Computed values

With r2SCAN-D4/SMD//B3LYP-D4, we obtain for Si-O bond breaking by H₂PO₄⁻(aq) in SiO₂ modeled as a Si(OSiH₃)₃-OH cluster (3 additional explicit water molecules, 1 M etchant, associative mechanism) (remark: this method missed its lab check) a free energy of activation ΔG_act (25 °C, max. rise from reactants or any prior minimum) of 46.6 kJ mol⁻¹ and a log10 of the per-bond transition state theory rate in s⁻¹ at 25 °C in 1 M etchant of 4.6.
With ωB97M-V/C-PCM//B3LYP-D4, we obtain for the aqueous cleavage of the Y-O bond of YCl2(H2O)-OY(OH)2(H2O) (a cluster model of Y2O3) by H2O2 (keeping its O-O bond) (3 further explicit waters, etchant at 1 mol/L, an alternative to the lowest path found, a path on which the metal first binds the new group) (remark: this method missed its lab check; rough, as a constrained structure stands in for a saddle; the metal has fewer neighbors than in many solids, so may react far more easily than its film; the metal may hold too few waters; ωB97M-V's barriers on metals are below measured ones; forms with a further bridge, which can be much lower, were left out) a free energy of activation ΔG_act (25 °C, max. rise from reactants or any prior minimum) of 64.6 kJ mol⁻¹.
With ωB97M-V/SMD//B3LYP-D4, we obtain for hydrolytic Si–N scission by the acid H₃O⁺(aq) in a Si(NHSiH₃)₃-NH₂ cluster representing silicon nitride (3 additional explicit water molecules, 1 M etchant, associative mechanism) (remark: this method missed its lab check; ωB97M-V's Si-N barriers are far below those from measured etch rates) a free energy of activation ΔG_act (25 °C, max. rise from reactants or any prior minimum) of 30.7 kJ mol⁻¹, a log10 of the per-bond transition state theory rate in s⁻¹ at 25 °C in 1 M etchant of 7.4 and a log_10 of the second-order transition-state theory rate constant per bond in M⁻¹ s⁻¹ (25 °C, dilute limit) of 9.9.
Calculations on the aqueous cleavage of the Si-Si bond of Si(OH)-Si under the dimer of a nine-atom cage cut from Si(100) and capped with H (a cluster model of silicon) by water (3 further explicit waters, in pure water, direct path with no adduct) with ωB97M-V/SMD//B3LYP-D4 (remark: this method missed its lab check) yield a free energy of activation ΔG_act (25 °C, max. rise from reactants or any prior minimum) of 90.7 kJ mol⁻¹ and a decadic logarithm of the Eyring–Polanyi rate per bond in s⁻¹ at 25 °C in neat water of -3.1.
With ωB97M-V/SMD//B3LYP-D4, we obtain for the aqueous oxidation of the Ge-Si bond of Ge(SiH3)(OH)2-SiH3 (a cluster model of SiGe) by HOCl (3 further explicit waters, etchant at 1 mol/L, multistep oxidation) (remark: this method missed its lab check; ωB97M-V's barriers for Ge and SiGe are far above those from measured etch rates) a free energy of activation ΔG_act (25 °C, max. rise from reactants or any prior minimum) of 65.6 kJ mol⁻¹, a log10 of the per-bond transition state theory rate in s⁻¹ at 25 °C in 1 M etchant of 1.3 and a log_10 of the second-order transition-state theory rate constant per bond in M⁻¹ s⁻¹ (25 °C, dilute limit) of 1.3.
With ωB97M-V/SMD//B3LYP-D4, we obtain for the aqueous cleavage of the Sn-O bond of Sn(OH)3-OIn(OH)2(H2O) (a cluster model of an oxide of In, Ga, Zn or Sn, such as IGZO or ITO) by H3PO4 (with 3 extra explicit water molecules and 1 M etchant, route where the new group first attaches to the metal) (remark: this method missed its lab check; the metal has fewer neighbors than in many solids, so may react far more easily than its film; the metal may hold too few waters; ωB97M-V's barriers on metals are below measured ones; forms with a further bridge, which can be much lower, were left out) a free energy of activation ΔG_act (25 °C, max. rise from reactants or any prior minimum) of 68.4 kJ mol⁻¹ and a log10 of the per-bond transition state theory rate in s⁻¹ at 25 °C in 1 M etchant of 0.8.
Calculations on the aqueous cleavage of the Si-N bond of Si(NH2)F2-NHSiH3 (a cluster model of silicon nitride) by water (3 further explicit waters, in pure water, associative path) with DLPNO-CCSD(T)/CBS//B3LYP-D4 plus ωB97M-V/SMD solvation (remark: this method missed its lab check; probably overstates the barrier, as another protonated group would leave first; another path, with a much lower barrier, may be taken instead; ωB97M-V's Si-N barriers are far below those from measured etch rates) yield a free energy of activation ΔG_act (25 °C, max. rise from reactants or any prior minimum) of 70.2 kJ mol⁻¹ and a decadic logarithm of the Eyring–Polanyi rate per bond in s⁻¹ at 25 °C in neat water of 0.5.
With r2SCAN-D4/SMD//B3LYP-D4, we obtain for the aqueous oxidation of the Ge-Ge bond of Ge(GeH3)2(OH)-GeH3 (a cluster model of germanium) by H2O2 (3 further explicit waters, etchant at 1 mol/L, one-step oxidation) (remark: this method missed its lab check; B3LYP-D4 and ωB97M-V disagree, so the saddle may be misplaced; ωB97M-V's barriers for Ge and SiGe are far above those from measured etch rates) a free energy of activation ΔG_act (25 °C, max. rise from reactants or any prior minimum) of 89.8 kJ mol⁻¹ and a log10 of the per-bond transition state theory rate in s⁻¹ at 25 °C in 1 M etchant of -2.9.
With LC-ωPBE-D3(BJ)/SMD//B3LYP-D4, we obtain for the breaking of the Si–N linkage by the OH⁻ ion in water for hydrogen-rich nitride or polysilazane modeled as the SiH(NH₂)₂-NHSiH₃ cluster (3 additional explicit water molecules, 1 M etchant, associative mechanism) (remark: this method missed its lab check; ωB97M-V's Si-N barriers are far below those from measured etch rates) a free energy of activation ΔG_act (25 °C, max. rise from reactants or any prior minimum) of 60.1 kJ mol⁻¹ and a log10 of the per-bond transition state theory rate in s⁻¹ at 25 °C in 1 M etchant of 2.3.
With r2SCAN-D4/SMD//B3LYP-D4, we obtain for hydrolysis of the Si–N bond in the SiCN cluster model Si(CH₃)₃-NHSiH₃ by H2O in aqueous solution (extra explicit H2O: 3, medium: pure water, mechanism: direct with no adduct) (remark: this method missed its lab check; ωB97M-V's Si-N barriers are far below those from measured etch rates) a free energy of activation ΔG_act (25 °C, max. rise from reactants or any prior minimum) of 115.9 kJ mol⁻¹ and a decadic logarithm of the Eyring–Polanyi rate per bond in s⁻¹ at 25 °C in neat water of -7.5.
With ωB97M-V/SMD//B3LYP-D4, we obtain for the aqueous cleavage of the Ga-O bond of Ga(OH)2(H2O)-OSn(OH)3 (a cluster model of an oxide of In, Ga, Zn or Sn, such as IGZO or ITO) by OH⁻ (3 additional explicit water molecules, 1 M etchant, hydrolysis) (remark: this method missed its lab check; the metal has fewer neighbors than in many solids, so may react far more easily than its film; the metal may hold too few waters; ωB97M-V's barriers on metals are below measured ones; forms with a further bridge, which can be much lower, were left out) a free energy of activation ΔG_act (25 °C, max. rise from reactants or any prior minimum) of 22.2 kJ mol⁻¹ and a log10 of the per-bond transition state theory rate in s⁻¹ at 25 °C in 1 M etchant of 8.9.
Calculations on the aqueous cleavage of the Si-O bond of Si(OSiH3)2(CH3)-OSiH3 (a cluster model of a low-k organosilicate) by water (helped by NH4⁺) (3 additional explicit water molecules, 1 M etchant, associative mechanism) with ωB97M-V/C-PCM//B3LYP-D4 (remark: this method missed its lab check) yield a free energy of activation ΔG_act (25 °C, max. rise from reactants or any prior minimum) of 130.9 kJ mol⁻¹ and a log10 of the per-bond transition state theory rate in s⁻¹ at 25 °C in 1 M etchant of -10.1.
Calculations on the HF-assisted H₂O₂ oxidation of the Si-Si bond of the Si model cluster Si(SiH₃)₂(OH)-SiH₃ in aqueous solution (3 further explicit waters, etchant at 1 mol/L, its parts already together, an alternative to the lowest path found, multistep oxidation) with ωB97M-V/SMD//B3LYP-D4 (remark: this method missed its lab check) yield a free energy of activation ΔG_act (25 °C, max. rise from reactants or any prior minimum) of 106.6 kJ mol⁻¹.
With ωB97M-V/C-PCM//B3LYP-D4, we obtain for Hf-O bond breaking by H₂PO₄⁻(aq) in HfO₂ modeled as a Hf(OH)₃-OHf(OH)₃ cluster (with 3 extra explicit water molecules and 1 M etchant, route where the new group first attaches to the metal) (remark: this method missed its lab check; the metal has fewer neighbors than in many solids, so may react far more easily than its film; the metal may hold too few waters; ωB97M-V's barriers on metals are below measured ones; forms with a further bridge, which can be much lower, were left out) a free energy of activation ΔG_act (25 °C, max. rise from reactants or any prior minimum) of 100.7 kJ mol⁻¹ and a log10 of the per-bond transition state theory rate in s⁻¹ at 25 °C in 1 M etchant of -4.8.
With ωB97M-V/C-PCM//B3LYP-D4, we obtain for hydrolysis of the Ge–O bond in the GeO₂ cluster model Ge(OH)₂F-OGe(OH)₃ by H2O in aqueous solution (3 additional explicit water molecules, pure water, associative mechanism) (remark: this method missed its lab check) a free energy of activation ΔG_act (25 °C, max. rise from reactants or any prior minimum) of 18.3 kJ mol⁻¹ and a decadic logarithm of the Eyring–Polanyi rate per bond in s⁻¹ at 25 °C in neat water of 9.6.
Calculations on Si–O bond breaking by HF₂⁻(aq) in the SiF₃-OB(OH)₂ cluster model of borosilicate glass (with 3 extra explicit solvent waters and 1 molar etchant, a second alternative (associative) to the lowest-lying pathway found) with ωB97M-V/C-PCM//B3LYP-D4 (remark: this method missed its lab check; rough, as a constrained structure stands in for a saddle) yield a free energy of activation ΔG_act (25 °C, max. rise from reactants or any prior minimum) of 22.6 kJ mol⁻¹.
With ωB97M-V/SMD//B3LYP-D4, we obtain for Si-O bond breaking by OH⁻(aq) in SiO₂ modeled as a Si(OH)₃-OSiH₃ cluster (4 additional explicit water molecules, 1 M etchant, associative mechanism) (remark: this method missed its lab check) a free energy of activation ΔG_act (25 °C, max. rise from reactants or any prior minimum) of 61.2 kJ mol⁻¹, a log10 of the per-bond transition state theory rate in s⁻¹ at 25 °C in 1 M etchant of 2.1 and a log_10 of the second-order transition-state theory rate constant per bond in M⁻¹ s⁻¹ (25 °C, dilute limit) of 5.9.
Calculations on silicon–carbon bond scission by the HF₂⁻ ion in water for SiC or SiCO modeled as the cluster Si(CH₂SiH₃)F₂-CH₂SiH₃ (3 additional explicit water molecules, 1 M etchant, associative mechanism) with r2SCAN-D4/SMD//B3LYP-D4 (remark: this method missed its lab check) yield a free energy of activation ΔG_act (25 °C, max. rise from reactants or any prior minimum) of 126.2 kJ mol⁻¹ and a log10 of the per-bond transition state theory rate in s⁻¹ at 25 °C in 1 M etchant of -9.3.
With ωB97M-V/SMD//B3LYP-D4, we obtain for the aqueous cleavage of the Ge-H bond of GeF3-H by F⁻ (3 further explicit waters, etchant at 1 mol/L, an alternative to the lowest path found, associative path) (remark: this method missed its lab check; rough, as a constrained structure stands in for a saddle; ωB97M-V's barriers for Ge and SiGe are far above those from measured etch rates) a free energy of activation ΔG_act (25 °C, max. rise from reactants or any prior minimum) of 96.7 kJ mol⁻¹.
With ωB97M-V/C-PCM//B3LYP-D4, we obtain for the In(OH)₂(H₂O)-AsH₂ + Br₂ reaction in water (In–As bond oxidation, cluster model of InAs) (stepwise oxidation mechanism, 3 additional explicit waters, etchant concentration 1 mol/L) (remark: this method missed its lab check; another path, with a much lower barrier, may be taken instead; rough, as its top isn't a saddle; the metal has fewer neighbors than in many solids, so may react far more easily than its film; the metal may hold too few waters; ωB97M-V's barriers on metals are below measured ones) a free energy of activation ΔG_act (25 °C, max. rise from reactants or any prior minimum) of 16.9 kJ mol⁻¹ and a log10 of the per-bond transition state theory rate in s⁻¹ at 25 °C in 1 M etchant of 9.8.
With LC-ωPBE-D3(BJ)/SMD//B3LYP-D4, we obtain for the aqueous cleavage of the Ge-Ge bond of Ge(GeH3)(OH)2-GeH3 (a cluster model of germanium) by F⁻ with NH4⁺ (3 more waters included explicitly, 1 mol dm⁻³ etchant with its components already associated, proceeds associatively) (remark: this method missed its lab check; ωB97M-V's barriers for Ge and SiGe are far above those from measured etch rates) a free energy of activation ΔG_act (25 °C, max. rise from reactants or any prior minimum) of 126.8 kJ mol⁻¹ and a common logarithm of the transition-state theory (TST) rate per bond per second with 1 molar pre-associated etchant at 25 °C of -9.4.
With ωB97M-V/SMD//B3LYP-D4, we obtain for Si-N bond scission by aqueous H₃PO₄ in Si(NH₂)₃-NHSiF₃ (a model cluster for Si3N4) (3 additional explicit water molecules, 1 M etchant, associative pathway, not the lowest path found) (remark: this method missed its lab check; ωB97M-V's Si-N barriers are far below those from measured etch rates) a free energy of activation ΔG_act (25 °C, max. rise from reactants or any prior minimum) of 128.4 kJ mol⁻¹.
With r2SCAN-D4/SMD//B3LYP-D4, we obtain for hydrolysis of Si(OSiH₃)F₂–OSiH₃ (a cluster mimicking SiO₂) at the Si–O bond promoted by NH₃(aq) (3 additional explicit water molecules, 1 M etchant, associative mechanism) (remark: this method missed its lab check) a free energy of activation ΔG_act (25 °C, max. rise from reactants or any prior minimum) of 51.9 kJ mol⁻¹ and a log10 of the per-bond transition state theory rate in s⁻¹ at 25 °C in 1 M etchant of 3.7.
Calculations on the aqueous cleavage of the Si-O bond of SiF-O at a corner of the cube Si8O12, whose other corners bear H (a cluster model of SiO2) by H3PO4 (3 additional explicit water molecules, 1 M etchant, associative mechanism) with r2SCAN-D4/SMD//B3LYP-D4 (remark: this method missed its lab check) yield a free energy of activation ΔG_act (25 °C, max. rise from reactants or any prior minimum) of 65.5 kJ mol⁻¹ and a log10 of the per-bond transition state theory rate in s⁻¹ at 25 °C in 1 M etchant of 1.3.
With r2SCAN-D4/SMD//B3LYP-D4, we obtain for Si-O bond breaking by HF₂⁻(aq) in SiO₂ modeled as a SiF₃-OSi(OH)₃ cluster (3 additional explicit water molecules, 1 M etchant, associative mechanism) (remark: this method missed its lab check) a free energy of activation ΔG_act (25 °C, max. rise from reactants or any prior minimum) of 28.2 kJ mol⁻¹ and a log10 of the per-bond transition state theory rate in s⁻¹ at 25 °C in 1 M etchant of 7.9.
Calculations on Si-N bond scission by aqueous HF in Si(NH₂)₂F-NHSiH₃ (a model cluster for Si3N4) (2 additional explicit water molecules, 1 M etchant, associative mechanism) with ωB97M-V/C-PCM//B3LYP-D4 (remark: this method missed its lab check; probably overstates the barrier, as another protonated group would leave first; ωB97M-V's Si-N barriers are far below those from measured etch rates) yield a free energy of activation ΔG_act (25 °C, max. rise from reactants or any prior minimum) of 60.3 kJ mol⁻¹ and a log10 of the per-bond transition state theory rate in s⁻¹ at 25 °C in 1 M etchant of 2.2.
With LC-ωPBE-D3(BJ)/SMD//B3LYP-D4, we obtain for Si-N bond breaking by HF₂⁻(aq) in SiCN modeled as a Si(OH)₃-NHSi(CH₃)₃ cluster (3 additional explicit water molecules, 1 M etchant, associative mechanism) (remark: this method missed its lab check; ωB97M-V's Si-N barriers are far below those from measured etch rates) a free energy of activation ΔG_act (25 °C, max. rise from reactants or any prior minimum) of 48.2 kJ mol⁻¹ and a log10 of the per-bond transition state theory rate in s⁻¹ at 25 °C in 1 M etchant of 4.3.
Calculations on the cleavage of the Si–H bond in the silicon cluster model Si(SiH₃)₃–H by H₃PO₄ in aqueous solution (reactants plus 3 explicit H2O, etchant conc. 1 M, direct non-adduct route) with LC-ωPBE-D3(BJ)/SMD//B3LYP-D4 (remark: this method missed its lab check) yield a free energy of activation ΔG_act (25 °C, max. rise from reactants or any prior minimum) of 115.0 kJ mol⁻¹ and a log10 of the per-bond transition state theory rate in s⁻¹ at 25 °C in 1 M etchant of -7.4.
Calculations on the aqueous cleavage of the Si-Ge bond of Si(GeH3)2F-GeH3 (a cluster model of SiGe) by OH⁻ (3 further explicit waters, etchant at 1 mol/L, associative path) with LC-ωPBE-D3(BJ)/SMD//B3LYP-D4 (remark: this method missed its lab check; ωB97M-V's barriers for Ge and SiGe are far above those from measured etch rates) yield a free energy of activation ΔG_act (25 °C, max. rise from reactants or any prior minimum) of 37.3 kJ mol⁻¹ and a log10 of the per-bond transition state theory rate in s⁻¹ at 25 °C in 1 M etchant of 6.3.
Calculations on the aqueous cleavage of the Al-N bond of Al(OH)2(H2O)-NHAl(OH)2(H2O) (a cluster model of AlN) by HF2⁻ with NH4⁺ (3 further explicit waters, etchant at 1 mol/L, its parts already together, a path on which the metal first binds the new group) with LC-ωPBE-D3(BJ)/SMD//B3LYP-D4 (remark: this method missed its lab check; the metal has fewer neighbors than in many solids, so may react far more easily than its film; the metal may hold too few waters; ωB97M-V's barriers on metals are below measured ones; forms with a further bridge, which can be much lower, were left out) yield a free energy of activation ΔG_act (25 °C, max. rise from reactants or any prior minimum) of 43.8 kJ mol⁻¹ and a common logarithm of the transition-state theory (TST) rate per bond per second with 1 molar pre-associated etchant at 25 °C of 5.1.
Calculations on aqueous-phase silicon–oxygen bond scission by HF in silicon oxynitride modeled as the Si(OSiH₃)₂(NH₂)-OSiH₃ cluster (3 additional explicit water molecules, 1 M etchant, associative mechanism) with ωB97M-V/SMD//B3LYP-D4 (remark: this method missed its lab check; probably overstates the barrier, as another protonated group would leave first) yield a free energy of activation ΔG_act (25 °C, max. rise from reactants or any prior minimum) of 46.3 kJ mol⁻¹ and a log10 of the per-bond transition state theory rate in s⁻¹ at 25 °C in 1 M etchant of 4.7.
Calculations on the aqueous cleavage of the Si-As bond of Si(OH)3-AsH2 (a cluster model of arsenic-doped silicon) by HF (3 additional explicit water molecules, 1 M etchant, associative mechanism) with PBE0-D3(BJ)/SMD//B3LYP-D4 (remark: this method missed its lab check) yield a free energy of activation ΔG_act (25 °C, max. rise from reactants or any prior minimum) of 58.6 kJ mol⁻¹ and a log10 of the per-bond transition state theory rate in s⁻¹ at 25 °C in 1 M etchant of 2.5.